InAlO3 [R3c], +4.5% biaxial strain in the (0001) plane by PW91 => calculated direct band gap 1.762 eV